Simulation summary

1. bare GaP(110), etch step CCl4(g) → CCl3 (near the surface, with no covalent bond to it) + Cl (on 1 Ga) (CCl4 breaking its C-Cl bond), 1.25 nm² cell: HSE06-D3(BJ)//r²SCAN+rVV10 (remark: not checked against measurements) barrier height measured from the adsorbed state 0.74 eV, ETS − E_separated reactants 0.17 eV, reverse barrier 0.43 eV, overall energy barrier (largest energy rise from any state to any later state) 0.74 eV
2. MgF2(110) slab, ligand transfer F* + AlCl(CH3)2 → Cl* + AlF(CH3)2, which hands Cl to a top Mg atom (originally bonded to 5 F), surface unit cell of 1.58 nm²: r²SCAN+rVV10 (remark: this method missed its lab check on barriers; no saddle was found; the ligand ends on another atom) barrier height measured from the adsorbed state 2.10 eV
3. α-cristobalite SiO2(101) with 4.9 NH2 per nm², etch step (*O)2SiF2 + HF(g) + NH3(g) → (*O)SiF3 + *OH + NH3(g) (HF breaking the Si-O back bond, with NH3 as the proton's relay; once the site has reacted with 1 HF), 1.63 nm² cell: RPBE//r²SCAN+rVV10 (remark: r2SCAN+rVV10 missed its lab check on barriers; the products lie above the transition state; the saddle covers only part of the step; the surface is metastable, as it has a lower form) barrier height ΔE‡ above the adsorbed pre-reaction complex 0.42 eV, energy of the transition state with respect to the infinitely separated reactants -0.06 eV
4. (001)-(2×1) surface of Si, clean away from the reaction site, reaction AsH* → As* + H* (decomposition of an adsorbed fragment; the group's H moves to a surface Si atom that is two bonds from its site) bridging the two atoms of one dimer (Si and Si), surface cell area 2.36 nm²: RPBE//r²SCAN+rVV10 (remark: r2SCAN+rVV10 missed its lab check on barriers; a spin crossing wasn't calculated; the path was followed in a higher electronic state) ΔE‡ 0.62 eV
5. β-Si3N4(0001) with 6.0 NH2 and 6.0 NH per nm², etch step (*N)2(*NH)SiBr + HF(g) → (*N)2SiBrF···*NH2 (HF adding across the Si-N back bond (to *NH)), 1.50 nm² cell: HSE06-D3(BJ)//r²SCAN+rVV10 (remark: r2SCAN+rVV10 missed its lab check on barriers; a higher saddle may lie on the way) barrier height ΔE‡ above the adsorbed pre-reaction complex 1.70 eV
6. clean Ge(001)-2x1, reaction GeH3CH3(g) → GeH2CH3* + H* (dissociative adsorption) at neighbouring atoms of two dimers in one row (bare Ge and bare Ge), surface cell area 2.56 nm²: RPBE//r²SCAN+rVV10 (remark: r2SCAN+rVV10 missed its lab check on barriers) ΔE‡ (from the adsorbed state) 0.50 eV, ETS − E(separated reactants) 0.67 eV, reverse barrier 1.43 eV, overall activation energy, largest rise from any state to a later one 0.67 eV
7. bare wurtzite ZnO(10-10), reaction N2H4 → NHNH2* + H* (dissociative adsorption), 1.34 nm² cell: r²SCAN+rVV10 (remark: this method missed its lab check on barriers; a lower path may exist) ΔE‡ (from the adsorbed state) 0.70 eV, ETS − E(separated reactants) -1.28 eV, reverse barrier 0.44 eV
8. amorphous Hf2Si2O5N2 network, reaction Si-N + H2 → Si-H + H-N of one molecule with one Si-N bond, bond with the minimum transition-state energy among those sampled: r²SCAN on r²SCAN+rVV10 geometries (remark: barely checked against measurements; a learned potential made the glass; probably about 0.2 eV too low, to judge by coupled cluster on molecules; the search is unsure in glasses with a metal; the attacked bond doesn't fully break; a higher saddle may lie on the way) ETS − E(lowest state of the molecule beside the bond) 1.28 eV
9. hydroxylated monoclinic ZrO2(-111), with 2.3 terminal OH, 2.3 bridging OH and 2.3 H2O per nm², reaction O-H* + AlMe2(OiPr) → O-AlMe(OiPr)* + CH4 (first ligand exchange), 1.33 nm² cell: RPBE//r²SCAN+rVV10 (remark: r2SCAN+rVV10 missed its lab check on barriers; other bonds change too) ΔE‡ (from the adsorbed state) 0.69 eV